Relaxed structures from a DFT study of C on O's site next to Sr on Zr's site in ZrO2 (P21/c); on the O site with 4 Zr at 2.15 to 2.27 Å

They can include metastable forms, forms that only their symmetry keeps from distorting, and reference structures, such as a clean host or a free molecule. Many lattices were held, and may come from another functional. Learned potentials proposed many of the starting structures, and made any amorphous part.

A supercell with the defect (1 C, 95 O, 1 Sr and 47 Zr atoms, charge -2), relaxed in r2SCAN:
144
Lattice="-4.2917 -10.4497 -5.2508 4.2917 -10.4497 5.2508 -11.1685 5.2249 5.2802" pbc="T T T"
Zr -3.369 -10.239 -3.734
O -4.963 -9.133 -2.737
O -4.491 -11.792 -2.508
O -4.475 -6.634 -2.523
O -2.601 -4.525 -1.875
O -2.607 -14.786 -1.801
O -7.775 -9.559 -1.761
O -2.626 -9.601 -1.801
Zr -6.042 -10.664 -1.509
Zr -6.016 -5.423 -1.521
Zr -3.853 -13.287 -1.124
Zr -3.798 -8.064 -1.105
Zr -8.961 -8.036 -1.077
O -2.121 -12.197 -0.876
O -2.072 -17.416 -0.827
O -7.222 -12.193 -0.795
O -12.371 -6.989 -0.822
O -7.228 -6.955 -0.803
O -2.046 -7.02 -0.839
O -0.241 -19.63 -0.114
O -5.436 -14.395 -0.113
O -10.527 -9.18 -0.1
O -5.373 -9.189 -0.097
O -0.259 -9.205 -0.103
O -10.556 -3.977 -0.1
O -0.226 -3.962 -0.108
O -5.555 -4.025 -0.014
O -4.877 -11.711 0.131
O -10.053 -6.492 0.116
O -4.871 -6.506 0.107
O -3.154 -13.912 0.825
O -8.214 -8.689 0.843
O -3.068 -8.687 0.838
O -13.36 -3.492 0.832
Zr -1.307 -13.043 0.937
O -8.272 -3.461 0.87
O -3.039 -3.496 0.963
Zr -1.329 -18.079 1.112
Zr -6.466 -12.845 1.118
Zr -11.628 -7.629 1.105
Zr -6.466 -7.601 1.099
Zr -1.328 -7.578 1.12
Zr -11.605 -2.422 1.116
Zr -6.498 -2.402 1.139
Zr -1.36 -2.383 1.107
Zr -4.261 -15.469 1.546
Zr 0.954 -15.506 1.519
Zr 0.783 -10.256 1.516
Zr -9.383 -10.235 1.529
Zr -4.203 -10.213 1.532
Zr -9.401 -5.017 1.544
Zr -4.259 -4.957 1.513
Zr 0.899 -4.994 1.526
Zr -4.248 0.252 1.574
O -2.565 -16.597 1.817
O -7.641 -11.313 1.809
O -2.239 -11.185 1.792
O -12.784 -6.088 1.816
O -7.664 -6.087 1.822
O -2.526 -6.097 1.827
O -7.686 -0.862 1.854
O -2.541 -0.864 1.857
O -0.743 -14.535 2.33
C -0.886 -11.598 2.425
O -5.843 -14.338 2.527
O -10.949 -9.111 2.499
O -5.833 -9.11 2.485
O -10.976 -3.898 2.546
O -0.656 -3.88 2.531
O -5.828 1.36 2.548
O -0.705 -8.95 2.561
O -5.836 -3.861 2.574
O -5.306 -11.803 2.739
O -10.47 -6.586 2.714
O -5.356 -17.015 2.752
O -10.479 -11.792 2.757
O -5.356 -6.565 2.751
O -0.164 -6.494 2.76
O -10.461 -1.363 2.759
O -5.351 -1.336 2.807
O -8.62 -9.599 3.45
O -3.609 -9.567 3.441
O 1.594 -9.607 3.433
O -8.669 -14.826 3.475
O -3.503 -14.81 3.459
O -8.655 -4.367 3.479
O -3.536 -4.381 3.508
O -8.658 0.884 3.469
Zr -6.927 -15.896 3.743
Zr -12.056 -10.691 3.724
Zr -6.892 -10.675 3.733
Zr -12.057 -5.469 3.741
Zr -6.91 -5.425 3.743
Zr -1.786 -5.435 3.738
Zr -12.076 -0.225 3.733
Zr -6.927 -0.213 3.754
Zr -1.88 -10.552 3.934
Sr 0.397 -13.119 4.011
Zr -9.796 -8.054 4.125
Zr 0.474 -8.029 4.142
Zr -9.826 -13.275 4.175
Zr -4.677 -13.294 4.173
Zr -4.723 -8.024 4.168
Zr -9.838 -2.839 4.193
Zr -4.678 -2.82 4.181
Zr -9.856 2.413 4.183
O -8.074 -12.219 4.414
O -8.07 -6.974 4.443
O -2.964 -6.972 4.449
O -8.098 -1.75 4.447
O -3.04 -12.156 4.503
O 2.398 -12.112 4.528
O -11.337 -9.226 5.071
O -6.263 -9.174 5.149
O -1.084 -9.065 5.202
O -6.26 -3.953 5.17
O -10.877 -6.533 5.275
O -10.919 -11.753 5.38
O -5.779 -11.712 5.377
O -5.782 -6.481 5.393
O -0.637 -6.463 5.374
O -10.91 -1.273 5.41
O -5.779 -1.264 5.397
O -10.784 3.965 5.418
O -0.774 -11.571 5.497
O -9.076 -8.72 6.07
O -3.915 -8.728 6.072
O 1.253 -8.728 6.059
O -9.098 -3.458 6.102
O -3.938 -3.454 6.118
O -9.061 1.736 6.09
Zr -7.381 -7.607 6.385
Zr -2.203 -7.604 6.374
Zr -7.368 -2.399 6.368
Zr -5.117 -10.233 6.804
Zr -5.118 -4.99 6.796
O -8.472 -11.37 7.025
O -8.653 -6.16 7.116
O -3.392 -6.08 7.066
O -8.524 -0.858 7.073
O -6.685 -9.095 7.779
O -6.683 -3.858 7.777
O -6.233 -6.551 7.995
Zr -7.782 -5.415 9.005
